DFT results

hydroxyl-covered anatase TiO2(001) with a terminal OH density of 4.7 × 10¹⁴ cm⁻², surface Ti atom (bonded to 5 O, and to O of the adsorbate; 1.6 Å below the adsorbate-free surface's top heavy atom) beside the adsorbed product of the step O-Ti(C5Me5)(OMe)2* + H2O → O-Ti(C5Me5)(OH)(OMe)* + MeOH (earlier: Ti(C5Me5)(OMe)3 binds at O-H and loses OMe as MeOH), 0.78 nm⁻² coverage / PBEsol ΔSCF on r2SCAN+rVV10 geometries (remark: its lab check passed, but had no case like this; the real surface's full reconstruction is left out; the product may have lower forms; less sure, as electrons probably drifted into a level that the hole pulls down; less sure for a transition metal in a compound) / ΔEB(Ti 2p3/2) relative to the substrate line: 0.05 eV
bare, unpassivated (001) surface of the C54 polymorph of TiSi2, surface Ti atom (bonded to 8 Si, and to O and C of the adsorbate; level with the adsorbate-free surface's top heavy atom) beside intact adsorbed Mo(CO)6, 0.64 nm⁻² coverage / r2SCAN ΔSCF on r2SCAN+rVV10 geometries (remark: its lab check passed, but had no case like this; the thin slab distorts; the surface is metastable, as it has a lower form; at best metastable, as a reacted form is lower) / ΔEB(Ti 2p3/2) relative to the substrate line: 0.56 eV / Ti 2p3/2 CLS in the initial-state approximation, relative to the substrate peak: 0.88 eV / final-state term of ΔEB(Ti 2p3/2) relative to the substrate peak: -0.32 eV